Computed values

formula  case  functional  remark  result
cubic In2O3 (Ia-3) doped with 1.9×10²¹ cm⁻³ Al (6.25% of the In sites)  periodic array of neutral dopants, site beside 6 O, at the undoped r2SCAN lattice, site symmetry -3  DFT (r2SCAN)  not checked against measurements; another form is close in energy, and other methods may prefer it  mean radius R1 of the first coordination shell of Al 1.988 Å; Al off-centering distance 0.00 Å; mean NN distance dNN of the replaced atom (undoped host) 2.183 Å; ⟨Δa/a⟩ expected on full cell relaxation -0.763 %; dopant-induced linear strain normalized to dopant density -4.00 Å^3; computed strain-only band gap change ΔEg on doping 0.130 eV
Al-doped InGaZnO4 (R3m, 25% of Zn sites substituted, 3.1×10²¹ cm⁻³)  crystal with Ga and Zn in separate layers, periodic array of neutral dopants, at the undoped r2SCAN lattice, site symmetry 3m  DFT (r2SCAN)  not checked against measurements  mean radius R1 of the first coordination shell of Al 1.810 Å; shortest nearest-neighbour bond length at the aluminum atom 1.808 Å; longest Al nearest-neighbor bond length 1.810 Å; Al off-centering distance 0.00 Å; mean NN distance dNN of the replaced atom (undoped host) 1.987 Å
InGaZnO4:Al (R3m) at a doping concentration of 4.9×10²⁰ cm⁻³ (4% of Ga replaced)  crystal with Ga and Zn in separate layers, periodic array of neutral dopants, at the undoped r2SCAN lattice, site symmetry 3m  DFT (r2SCAN)  not checked against measurements  mean radius R1 of the first coordination shell of Al 1.866 Å; shortest nearest-neighbour bond length at the aluminum atom 1.838 Å; longest Al nearest-neighbor bond length 1.915 Å; Al off-centering distance 0.01 Å; mean NN distance dNN of the replaced atom (undoped host) 1.932 Å
InGaZnO4:Al (R3m) at a doping concentration of 7.7×10²⁰ cm⁻³ (6.25% of Zn replaced)  crystal with Ga and Zn in separate layers, periodic array of neutral dopants, at the undoped r2SCAN lattice, site symmetry 3m  DFT (r2SCAN)  not checked against measurements  mean radius R1 of the first coordination shell of Al 1.808 Å; shortest nearest-neighbour bond length at the aluminum atom 1.807 Å; longest Al nearest-neighbor bond length 1.812 Å; Al off-centering distance 0.01 Å; mean NN distance dNN of the replaced atom (undoped host) 1.987 Å
Si3Ge (space group P-4m2) in which Al replaces 6.25% of the Ge atoms (7.5×10²⁰ cm⁻³)  ordered alloy, neutral dopants in a periodic supercell, undoped r2SCAN lattice parameters, -42m site symmetry  DFT (r2SCAN)  not checked against measurements  mean radius R1 of the first coordination shell of Al 2.420 Å; Al off-centering distance 0.00 Å; mean NN distance dNN of the replaced atom (undoped host) 2.396 Å
cubic SiC (3C, F-43m) with 6.25% of the carbon atoms replaced by aluminum (3.0×10²¹ cm⁻³)  ordered neutral dopants, r2SCAN lattice parameters of the pristine host, site symmetry -43m  DFT (r2SCAN)  not checked against measurements  mean radius R1 of the first coordination shell of Al 2.198 Å; Al off-centering distance 0.00 Å; spin magnetic moment per dopant atom 0.94 Bohr magnetons; mean NN distance dNN of the replaced atom (undoped host) 1.887 Å
4H-SiC (P63mc) with Al on 6.25% of the Si sites (3.0×10²¹ cm⁻³)  periodic array of neutral dopants, site beside 4 C (hexagonal), at the undoped r2SCAN lattice, site symmetry 3m  DFT (r2SCAN)  not checked against measurements; another form is close in energy, and other methods may prefer it  mean radius R1 of the first coordination shell of Al 1.966 Å; shortest nearest-neighbour bond length at the aluminum atom 1.958 Å; longest Al nearest-neighbor bond length 1.968 Å; Al off-centering distance 0.02 Å; mean NN distance dNN of the replaced atom (undoped host) 1.888 Å; ⟨Δa/a⟩ expected on full cell relaxation 0.346 %